Calculated properties

With HISS, we obtain for beta-molybdenum monoboride (remark: without LO-TO splitting) a highest optical phonon frequency at Γ of 719 cm⁻¹. Calculations on tetragonal CrTi4 [I4/m] (in the V4Cr lattice) with SevenNet-l3i5 (machine-learned potential) (remark: without LO-TO splitting) yield a highest optical phonon frequency at Γ of 287 cm⁻¹. With DFT-r2SCAN, we obtain for Ba4PbTeSe4 [I4/m] (on the lattice of Sr4PbTeSe4) (remark: without LO-TO splitting) a highest optical phonon frequency at Γ of 164 cm⁻¹. Calculations on cubic AlZnMgCa [F-43m] (under 1.5 GPa pressure) with DFT (LDA) (remark: without LO-TO splitting) yield a highest optical phonon frequency at Γ of 276 cm⁻¹. With r²SCAN+D3(BJ), we obtain for SrGa2H6 [R3m] (on the lattice of RaGa2H6) (remark: without LO-TO splitting) a highest optical phonon frequency at Γ of 1827 cm⁻¹. Calculations on tetragonal Cs2SeI4 [I4/mmm] ((001) plane strained biaxially by +3%) with r²SCAN+D4 (remark: without LO-TO splitting) yield a highest optical phonon frequency at Γ of 135 cm⁻¹. Calculations on CdHgS2 [R3m] (at 4.5 GPa) with HISS (remark: without LO-TO splitting) yield a highest optical phonon frequency at Γ of 333 cm⁻¹. Calculations on hexagonal CuScSi [P63/mmc] with DFT-HSE06 (remark: without LO-TO splitting) yield a highest optical phonon frequency at Γ of 350 cm⁻¹. With DFT-r2SCAN, we obtain for Hg2CdTe3 [Imm2] (remark: without LO-TO splitting) a highest optical phonon frequency at Γ of 145 cm⁻¹. With DFT-HSE06, we obtain for MgCdPt2In2 [P-4m2] (remark: without LO-TO splitting) a highest optical phonon frequency at Γ of 240 cm⁻¹. Calculations on tetragonal Cu3Ag5 [P4/mmm] with EAM (force field) (remark: without LO-TO splitting) yield a highest optical phonon frequency at Γ of 233 cm⁻¹. Calculations on Zn2SeTe [P3m1] with DFT-PBEsol (remark: without LO-TO splitting) yield a highest optical phonon frequency at Γ of 230 cm⁻¹. Calculations on B5PAsSb3 [R3m] (+1.5% biaxial strain in the (10-10) plane, other dimensions held) with DFT-PBEsol (remark: without LO-TO splitting) yield a highest optical phonon frequency at Γ of 723 cm⁻¹. With SevenNet-0 (machine-learned potential), we obtain for rhombohedral HfZnO3 [R-3] (remark: without LO-TO splitting) a highest optical phonon frequency at Γ of 634 cm⁻¹. Calculations on rhombohedral Zn2CdBe2Se5 [R3m] with SevenNet-l3i5 (machine-learned potential) (remark: without LO-TO splitting) yield a highest optical phonon frequency at Γ of 525 cm⁻¹. With DFT-r2SCAN, we obtain for Cu5In [C2/m] (remark: without LO-TO splitting) a highest optical phonon frequency at Γ of 233 cm⁻¹. Calculations on B2Al4P5As [P3m1] (+1.5% biaxial strain in the (0001) plane, other dimensions held) with DFT-HSE06 (remark: without LO-TO splitting) yield a highest optical phonon frequency at Γ of 722 cm⁻¹. Calculations on orthorhombic AlCu2Co [Pmmm] with SevenNet-l3i5 (machine-learned potential) (remark: without LO-TO splitting) yield a highest optical phonon frequency at Γ of 331 cm⁻¹. Calculations on tetragonal TlAgI2 [I4/mcm] (under 1 GPa pressure) with DFT-r2SCAN (remark: without LO-TO splitting) yield a highest optical phonon frequency at Γ of 133 cm⁻¹. With DFT-r2SCAN, we obtain for tetragonal Al2GaN3 [P4/nmm] ((110) plane strained biaxially by -2.4%) (remark: without LO-TO splitting) a highest optical phonon frequency at Γ of 880 cm⁻¹. Calculations on trigonal Al2Ga3InP6 [P3m1] with DFT-PBEsol (remark: without LO-TO splitting) yield a highest optical phonon frequency at Γ of 453 cm⁻¹. With PET-MAD-S 1.6+D3(BJ) (machine-learned potential), we obtain for rhombohedral SrBaS2O8 [R-3] (under 5 GPa pressure) (remark: without LO-TO splitting) a highest optical phonon frequency at Γ of 1168 cm⁻¹. Calculations on tetragonal Zn2BeMgO4 [I-42m] with DFT-HSE06 (remark: without LO-TO splitting) yield a highest optical phonon frequency at Γ of 651 cm⁻¹. With DFT-PBEsol, we obtain for trigonal Zn5CaTe6 [P3m1] (remark: without LO-TO splitting) a highest optical phonon frequency at Γ of 245 cm⁻¹.